{"formula": "Sc4MgSi2", "sg": "P4/mmm", "xc": "r²SCAN", "cell volume per atom [Å3/atom]": 20}
{"formula": "HfV2C", "sg": "I4/mmm", "xc": "r²SCAN", "cell volume per atom [Å3/atom]": 14}
{"formula": "Zn2InO4 (zinc indium oxide)", "sg": "P-1", "xc": "r²SCAN", "calculated smallest direct gap [eV]": 0.91}
{"formula": "intermetallic Ti2CuSn", "sg": "I4/mmm", "case": "spin-paired calculation", "xc": "r²SCAN", "cell volume per atom [Å3/atom]": 16}
{"formula": "ordered FeGa1.5Al2.5", "sg": "Cm", "xc": "r²SCAN", "crystallographic density D_x [g cm⁻³]": 5.07, "decomposition energy (negative if stable) [meV per atom]": 53, "E_coh [eV atom⁻¹]": 3.69, "density of states at the Fermi level [per eV per atom]": 0.29}
{"formula": "ErHfZnSi2 (erbium hafnium zinc silicide)", "sg": "P4/nmm", "xc": "r²SCAN", "cell volume per atom [Å3/atom]": 19}
{"formula": "intermetallic Co6AgAl", "sg": "R-3m", "xc": "r²SCAN", "crystallographic density D_x [g cm⁻³]": 8.35, "decomposition energy (negative if stable) [meV per atom]": 230, "E_coh [eV atom⁻¹]": 4.26, "density of states at the Fermi level [per eV per atom]": 0.67}
{"formula": "U2Os3Si (uranium osmium silicide)", "sg": "P63/mmc", "xc": "the learned potential PET-OMATPES, at its own relaxed structure and not DFT's", "volume after relaxation with a machine learning potential [Å3/atom]": 16.76, "MLIP formation energy (MLIP-relaxed structures) [eV atom⁻¹]": -0.460, "machine-learned force field energy above the hull of competing phases at MLFF-optimised geometries [meV per atom]": 16}
{"formula": "Bi3Sb5Te2Se7S3", "sg": "P21/m", "case": "(0 0 1) slab", "xc": "r2SCAN+rVV10", "valence band maximum below the vacuum level [eV]": 5.8}
{"formula": "intermetallic V9InSn2", "sg": "P4/mmm", "case": "(0 0 1) slab", "xc": "r²SCAN", "surface formation energy [J/m^2]": 1.8}
{"formula": "CrIr2O7 (chromium iridium oxide)", "sg": "P21", "xc": "r2SCAN+rVV10", "cell volume per atom [Å3/atom]": 13}
{"formula": "TlPbOF", "sg": "P4/nmm", "xc": "r2SCAN+rVV10", "ΔE_f [eV atom⁻¹]": -1.6}
{"formula": "KBi2ScTiOs2O12", "sg": "P1", "xc": "HSE06", "cell volume per atom [Å3/atom]": 13}
{"formula": "RuNbO4 (ruthenium niobium oxide)", "sg": "I41md", "xc": "PBEsol", "cell volume per atom [Å3/atom]": 11}
{"formula": "VCr2CAs", "sg": "Cmcm", "xc": "r²SCAN", "shear modulus of elasticity [GPa]": 88, "Young's modulus of elasticity [GPa]": 219}
{"formula": "GeTeS4", "sg": "Pbca", "xc": "r2SCAN+rVV10", "cell volume per atom [Å3/atom]": 25}
{"formula": "InTi2RuO5", "sg": "P-1", "xc": "r2SCAN+U", "cell volume per atom [Å3/atom]": 12}
{"formula": "BiNi2AlO6 (bismuth nickel aluminum oxide)", "sg": "P4/nmm", "xc": "r2SCAN+U+rVV10", "largest site-resolved magnetic moment [μB]": 1.38, "magnetization [T]": 0.00, "magnitude of the spin polarisation of the Fermi-level density of states [%]": 0.00, "energy by which FM order is favored over the best competing order [meV per magnetic atom]": -10}
{"formula": "Zn2SiO4", "sg": "P4122", "xc": "r²SCAN", "total magnetic moment per atom [μ_B/atom]": 0.0}
{"formula": "intermetallic Cu3Ga", "sg": "Pmmn", "case": "spin-paired calculation", "xc": "r²SCAN", "crystallographic density D_x [g cm⁻³]": 8.91, "E_coh [eV atom⁻¹]": 3.73, "density of states at the Fermi level [per eV per atom]": 0.304}
{"formula": "LaMg2AsS5", "sg": "P-1", "xc": "r2SCAN+rVV10", "calculated smallest direct gap [eV]": 1.94}
{"formula": "CoNi6Ga", "sg": "P-6m2", "xc": "PBEsol", "cell volume per atom [Å3/atom]": 11}
{"formula": "MgGa2TiO6 (magnesium gallium titanium oxide)", "sg": "R-3", "xc": "r²SCAN", "cell volume per atom [Å3/atom]": 10}
{"formula": "beta-Li3AsO4", "xc": "r²SCAN", "crystallographic density D_x [g cm⁻³]": 3.20, "decomposition energy (negative if stable) [meV per atom]": -146, "E_coh [eV atom⁻¹]": 4.46, "experiment": "density = 3.07 g/cm³ (orthorhombic, 288 K)"}